DFT results

In2Ga3As5 [Imm2], +1% biaxial strain in the (001) plane; DFT (PBEsol); V/N: 25.0 Å^3/atom